ordered Rb0.5K2.5P [P3m1]; DFT-LDA; lowest q = 0 optical phonon frequency ν_opt (minus sign if imaginary) 53.74 cm-1
ordered Mg0.5Zn0.5O [P-4m2], under biaxial strain of -1% in the (001) plane; r²SCAN; average κL at 300 K 34.98 W m⁻¹ K⁻¹; lattice contribution to the thermal conductivity normal to the c axis at 300 K 39.80 W m⁻¹ K⁻¹; c-axis lattice thermal conductivity at 300 K 25.33 W m⁻¹ K⁻¹; Tr(κL)/3 at 300 K with zero isotopic mass variance 37.60 W m⁻¹ K⁻¹
MgGa2Se4 [I-4]; r²SCAN+D3(BJ) (remark: doubtful: it includes the strain energy of another functional's geometry); heat of formation -0.94 eV atom⁻¹
LaCuSnS3 [P2_1/m]; GGA-PBEsol; compression modulus 36 GPa
PdV2O6 [C2/m]; GGA-PBEsol; static εr 9.6
PtAu2 [P-3m1]; HSE12; average volume per atom 16.6 A^3/atom
Al4N3P [Pm]; GGA-PBEsol; theoretical Eg^dir 0.459 eV
SrAg2Te2 [P-3m1]; r²SCAN; static εr 13.1
Ca3Mn2O5 [Immm]; GGA-PBEsol; average volume per atom 12.0 A^3/atom
Na2PbGeSe4 [Cm]; HSE (remark: without LO-TO splitting); highest phonon wavenumber at q = 0 (without LO–TO splitting) 279 cm-1
Ta4Nb3 [P6/mmm]; BLYP; average DOS within approximately ±0.4 eV of the Fermi level 1.035 states/eV per atom
SrHgAsH [P3m1]; DFT-LDA; CBM effective mass 0.91 m_0